Computed values

HfI4 (C2/c), Zr on Hf's site; r2SCAN+rVV10 with HSE06 band edges; zero-phonon line for hole capture in charge state -1: 2.64 eV; Franck-Condon shift dFC for capture of a hole by a center of charge -1: 0.37 eV; average phonon energy for hole capture in charge state -1: 16 meV; lower bound to the Huang-Rhys S factor for hole capture at a centre in charge state -1: 22.9; crossing-point barrier for nonradiative multiphonon hole capture by the center in charge state -1: 3.47 eV; peak photon energy emitted if hole capture by the -1 charge state is radiative: 2.27 eV
ordered CdTe₀.₅Se₀.₅ (I4̄2d), fluorine incorporated on the selenium sublattice, growth conditions giving the lowest defect formation energy; r2SCAN+rVV10 with HSE06 band edges; formation energy in the +1 charge state with the Fermi level at the valence band maximum: 0.17 eV; formation energy in the -1 charge state with the Fermi level at the valence band maximum: 2.73 eV